First-principles data

Compound, Symmetry, Method, Result
BaCdGa4O8, Imm2, HSEsol, magnetization M 0.00 μ_B/atom
tetragonal Li₅Ba₃Cd₂, P4/mbm, r2SCAN, G 8 GPa; Young modulus 20 GPa
V₂AlC MAX phase, -, anisotropic Eliashberg theory in r2SCAN, anisotropic Migdal–Eliashberg critical temperature T_c calculated with r²SCAN 0.3 K
Zr2ZnIn3, Cmmm, isotropic Eliashberg theory in r2SCAN, r2SCAN superconducting transition temperature from isotropic Eliashberg theory including any spin-orbit correction 0.0 K
C15 ScIr₂, -, r2SCAN, density 14.32 g/cm^3; ΔE vs. competing phases 37 meV/atom; atomization energy per atom 6.90 eV per atom; total DOS at the Fermi energy 0.61 per eV per atom
cubic Fe₃Ir, Fm-3m, r2SCAN, magnetization M 2.39 μ_B/atom
rhombohedral Sc₂HfN₂, R-3m, r2SCAN, maximum local magnetic moment 0.14 μ_B; magnetic polarization J 0.00 T; magnitude of the spin polarization at the Fermi level 0.00 %; magnetic energy difference ΔE = E_other − E_FM (lowest-energy other order) -25 meV per magnetic atom
filled skutterudite BaRu₄Sb₁₂ (301) surface, -, r2SCAN, surface energy per unit area 0.98 J m⁻²